Calculated properties

Calculations on germanium-site copper in tetragonal germanium(IV) oxide (charge +1, spin 2, about C2v symmetry, nucleus: O with 2 Ge at 1.83 to 1.87 Å and 1 Cu at 1.90 Å, 1.9 Å from the atom with the most spin, mean of 2 alike) with DD-PBE0 on HSE06 geometries yield a ¹⁷O A_iso of -16.7 MHz, a ¹⁷O dipolar hyperfine coupling T (A∥ = a_iso + 2T) of -7.40 MHz, a nuclear quadrupole coupling constant of ¹⁷O of 8.77 MHz and a net unpaired spin inside the atomic Voronoi polyhedron of 0.167 electrons.

With r2SCAN on HSE06 geometries, we obtain for a defect pair of aluminum-site hafnium and an aluminum-site vacancy in alpha-aluminum(III) oxide [R-3c] (charge +2, spin 2, about C1 symmetry, nucleus: O with 3 Al at 1.88 to 1.97 Å, with the most spin) (remark: the ground state is unsure; in a test radical the isotropic part was over 25% off the all-electron value) a ¹⁷O A_iso of -24.4 MHz and a ¹⁷O dipolar hyperfine coupling T (A∥ = a_iso + 2T) of -28.5 MHz.

Calculations on a defect pair of indium-site hafnium and indium-site magnesium in bixbyite diindium trioxide (charge +1, spin 1/2, on the In site with 6 O at a mean 2.18 Å and the In site with 6 O at a mean 2.19 Å, about C1 symmetry, nucleus: O with 4 In at 2.13 to 2.32 Å, 2.66 Å from the atom with the most spin) with DD-PBE0 on HSE06 geometries yield a ¹⁷O A_iso of -15.9 MHz, a ¹⁷O dipolar hyperfine coupling T (A∥ = a_iso + 2T) of -20.9 MHz, a nuclear quadrupole coupling constant of ¹⁷O of -1.83 MHz and a net unpaired spin inside the atomic Voronoi polyhedron of 0.120 electrons.

Calculations on a defect pair of gallium-site calcium and an oxygen-site vacancy in β-gallium sesquioxide (charge +2, spin 1/2, on the Ga site with 4 O at a mean 1.84 Å and the O site with 3 Ga at a mean 1.91 Å, about C1 symmetry, nucleus: O with 3 Ga at 1.86 to 1.90 Å, 2.89 Å from the atom with the most spin) with r2SCAN on HSE06 geometries (remark: in a test radical the isotropic part was over 25% off the all-electron value) yield a ¹⁷O A_iso of -4.69 MHz and a ¹⁷O dipolar hyperfine coupling T (A∥ = a_iso + 2T) of -6.55 MHz.

With HSE, we obtain for a defect pair of oxygen-site fluorine and hafnium-site gallium in HfZrO4 (hafnium zirconate) [Pc] (polar orthorhombic phase, Hf and Zr in alternate (001) planes, charge +1, spin 1/2, on the O site with 2 Hf and 1 Zr at a mean 2.11 Å, about C1 symmetry, nucleus: O with 1 Ga at 2.02 Å, 1 Zr at 2.37 Å and 1 Hf at 2.40 Å, with the most spin) (remark: a lower, rearranged state exists) a ¹⁷O A_iso of -53.5 MHz, a ¹⁷O dipolar hyperfine coupling T (A∥ = a_iso + 2T) of -130 MHz, a nuclear quadrupole coupling constant of ¹⁷O of -13.8 MHz, a η of 0.35, a net unpaired spin inside the atomic Voronoi polyhedron of 0.881 electrons and an integrated s spin density inside the atomic PAW sphere of 0.013 electrons.

With HSE, we obtain for a defect pair of hafnium-site zirconium and a native oxygen interstitial in m-hafnium(IV) oxide (charge +1, spin 1/2, about C1 symmetry, nucleus: O with 1 O at 1.37 Å, 2 Hf at 2.17 to 2.34 Å and 1 Zr at 2.29 Å, 1.37 Å from the atom with the most spin) (remark: this charge is never the stable one) a ¹⁷O A_iso of -18.3 MHz, a ¹⁷O dipolar hyperfine coupling T (A∥ = a_iso + 2T) of -29.7 MHz, a nuclear quadrupole coupling constant of ¹⁷O of -15.7 MHz, a η of 0.24, a net unpaired spin inside the atomic Voronoi polyhedron of 0.143 electrons and an integrated s spin density inside the atomic PAW sphere of 0.003 electrons.

Calculations on a defect pair of zirconium-site aluminum and zirconium-site tantalum in monoclinic zirconium(IV) oxide (charge -1, spin 1/2, about C1 symmetry, nucleus: O with 1 Al at 2.08 Å, 2 Zr at 2.15 to 2.46 Å and 1 Ta at 2.23 Å, 2.23 Å from the atom with the most spin) with DD-PBE0 on HSE06 geometries yield a ¹⁷O A_iso of 0.06 MHz, a ¹⁷O dipolar hyperfine coupling T (A∥ = a_iso + 2T) of -3.69 MHz, a nuclear quadrupole coupling constant of ¹⁷O of 1.77 MHz and a net unpaired spin inside the atomic Voronoi polyhedron of 0.032 electrons.

Calculations on a defect pair of yttrium-site germanium and the hydrogen interstitial in cubic yttrium sesquioxide [Ia-3] (charge +1, spin 1/2, on the Y site with 6 O at a mean 2.28 Å, about C1 symmetry, nucleus: O with 1 Ge at 1.82 Å and 3 Y at 2.32 to 2.47 Å, 1.82 Å from the atom with the most spin) with DD-PBE0 on HSE06 geometries (remark: this charge is never the stable one) yield a ¹⁷O A_iso of -42.1 MHz, a ¹⁷O dipolar hyperfine coupling T (A∥ = a_iso + 2T) of -14.0 MHz, a nuclear quadrupole coupling constant of ¹⁷O of -4.81 MHz and a net unpaired spin inside the atomic Voronoi polyhedron of 0.081 electrons.